{"formula": "Cd3HgSe4", "sg": "Pmm2", "xc": "AM05", "remark": "doubtful: it includes the strain energy of another functional's geometry", "formation energy [eV per atom]": -0.49}
{"formula": "Ba2PdAu3Ga4", "sg": "P-4m2", "xc": "r2SCAN+SOC", "volume [Å³ per atom]": 22.3}
{"formula": "MnAu9Pt2", "sg": "P4/mmm", "xc": "DFT (LDA)", "remark": "doubtful: it includes the strain energy of another functional's geometry", "formation energy [eV per atom]": 0.06}
{"formula": "ZrTl6", "sg": "Fm-3m", "case": "on the lattice of ZrIn6", "xc": "DFT-HSE06", "remark": "doubtful", "density of states within about 0.2 eV of the Fermi level [states/eV per atom]": 0.452}
{"formula": "KAsN2", "sg": "Fd-3m", "xc": "PET-OMAD-S (machine-learned potential)", "shear modulus (Hill average) [GPa]": 46.68, "Young's modulus (Hill average) [GPa]": 119.0, "elastic constant C11 [GPa]": 116.5, "elastic constant C12 [GPa]": 73.81, "elastic constant C44 [GPa]": 78.23, "Poisson's ratio (Hill average)": 0.275}
{"formula": "MgCo2BiO6", "sg": "R3", "xc": "PET-OMat-S (machine-learned potential)", "shear modulus (Hill average) [GPa]": 69.54, "Young's modulus (Hill average) [GPa]": 177.7, "elastic constant C11 [GPa]": 275.0, "elastic constant C12 [GPa]": 124.4, "elastic constant C13 [GPa]": 87.22, "elastic constant C33 [GPa]": 139.9}
{"formula": "CsNO2 (caesium nitrite)", "sg": "P3_121", "experiment": "CsNO2 (Pm-3m): formation enthalpy -85 kcal/mol (298 K)", "xc": "DFT-r2SCAN", "formation energy [eV per atom]": -1.01}
{"formula": "ordered Rb0.5K0.5LiCdTe2", "sg": "C222", "xc": "DFT-PBEsol", "calculated smallest direct gap [eV]": 1.385}